Computed values

compound & space group & theory & result \\
\hline
orthorhombic GaZn$_{3}$Hf$_{4}$ & Pmmm, No. 47 & r2SCAN meta-GGA & unscreened free-carrier plasma energy ħω_p 3.35 eV; minimum unscreened plasma energy over polarizations 2.91 eV; energy of the lowest plasmon mode 16.19 eV; solar-weighted absorptance of an optically thick sample 43 %; daylight transmittance of a 10 nm film 25 %; bandwidth of hyperbolic dispersion 0.00 eV \\
RbYCuCl5 & C2/c & r2SCAN+rVV10 & electron effective mass 1.10 mₑ \\
CsAmCdPo3 & Cmcm & r2SCAN+rVV10 & N_6d(E$_{F}$) of Am in states/(eV·Am atom) 0.073; N_5f(E$_{F}$) of Am in states/(eV·Am atom) 1.49; N_4d(E$_{F}$) of Cd in states/(eV·Cd atom) 0.007; N_6p(E$_{F}$) of Po in states/(eV·Po atom) 0.32 \\
orthorhombic CuNi$_{4}$Y & Cmmm, No. 65 & r2SCAN meta-GGA & magnetic moment per atom 0.14 μB/atom \\
La3RhGa3Si2 & P-62m & r2SCAN meta-GGA & interband part of Im ε(ω) at a photon energy of 3 eV 21; interband part of Im ε(ω) at a photon energy of 5 eV 7.2 \\
hexagonal ZnMn$_{2}$C & P6$_{3}$/mmc, No. 194 & r2SCAN meta-GGA & intensity reflection coefficient at 450 nm 46 %; intensity reflection coefficient at 550 nm 48 %; intensity reflection coefficient at 633 nm 53 %; intensity reflection coefficient at 650 nm 53 % \\
VP2H8Br6 & I4/m & r2SCAN+rVV10 shifted to the HSE06 gap & calculated onset energy in excess of the band gap E$_{g}$ 0.35 eV; direct absorption onset at α = 10 μm⁻¹ 2.34 eV; direct-transition absorption coefficient α(589 nm) 0.90 per μm; limiting efficiency of a 0.5-micrometre-thick solar cell based on the direct absorption spectrum 18.8 % \\
orthorhombic CoGd$_{3}$Ge$_{2}$ & Pnma, No. 62 & r2SCAN meta-GGA & minimum cobalt–germanium bond distance d$_{min}$ 2.48 angstrom; minimum gadolinium–cobalt bond distance d$_{min}$ 2.85 angstrom \\